Computed values

formula; space group; case; functional; remark; result
Ni3Si; Pm-3m; (111) surface, 6.1 Å film; PBE; -; density of states within about 0.2 eV of the Fermi level 1.027 states/eV per atom
Fe3Co2Ni; Cmmm; (100) surface, 3.9 Å film; PBE; -; "density of states within about 0.2 eV of the Fermi level 0.882 states/eV per atom; spin polarisation near the Fermi level -67.23 %; largest spin moment on one atom 2.923 μB"
tungsten; -; (110) thin film, ≈11 Å thick, W → Ti substitution at the outermost W sites; RPBE; -; "density of states within about 0.2 eV of the Fermi level 1.097 states/eV per atom; spin polarisation near the Fermi level -0.97 %; largest spin moment on one atom 0.239 μB"
hexagonal CoZn; P6/mmm; (10-10) surface plane, film thickness 15.5 Å; revPBE; -; "density of states within about 0.2 eV of the Fermi level 0.778 states/eV per atom; spin polarisation near the Fermi level -60.26 %; largest spin moment on one atom 1.490 μB"
hexagonal SrLaGe4; P6/mmm; -; LDA; -; density of states within about 0.2 eV of the Fermi level 0.488 states/eV per atom
CdIn2; -; (001) thin film, approximately 8 Å thick, {111} in cubic notation; WC; doubtful: the k-mesh, or the interpolation on it, may be too coarse; density of states within about 0.2 eV of the Fermi level 0.639 states/eV per atom
Ti2CrN3; Immm; (001) surface, 8.8 Å film; r2SCAN; -; "density of states within about 0.2 eV of the Fermi level 0.327 states/eV per atom; spin polarisation near the Fermi level -2.00 %; largest spin moment on one atom 2.510 μB"
hexagonal ordered NiP0.5As0.5; P-6m2; (11-20) surface plane, film thickness 3.5 Å; PBEsol; -; density of states within about 0.2 eV of the Fermi level 0.511 states/eV per atom
orthorhombic Ti2Pd3; Cmcm; -; r2SCAN; -; density of states within about 0.2 eV of the Fermi level 0.719 states/eV per atom
rhombohedral tantalum disulfide; R-3m; -; PBEsol; -; density of states within about 0.2 eV of the Fermi level 0.478 states/eV per atom
Li3Cd; Fm-3m; (110) surface, 4.7 Å film; PBEsol; -; density of states within about 0.2 eV of the Fermi level 0.580 states/eV per atom
hexagonal RuIr; P-6m2; (11-20) surface plane, film thickness 6.8 Å; rVV10; -; density of states within about 0.2 eV of the Fermi level 1.499 states/eV per atom
eta-AuSn4; Ccce; -; PBE; doubtful; density of states within about 0.2 eV of the Fermi level 0.479 states/eV per atom
tetragonal cobalt(II) selenide; P4/nmm; 2D sheet, 4-layer stack; LDA; doubtful: the average over energy may be far from the value at the Fermi level itself, and can even change the other way; density of states within about 0.2 eV of the Fermi level 1.135 states/eV per atom
Sr2AuC; -; (001) thin film, ≈10 Å thick, Au → As substitution at the outermost Au sites; r²SCAN+D3(BJ); -; density of states within about 0.2 eV of the Fermi level 0.919 states/eV per atom
tin; -; (111) thin film, ~8 Å thick; r2SCAN; -; density of states within about 0.2 eV of the Fermi level 0.613 states/eV per atom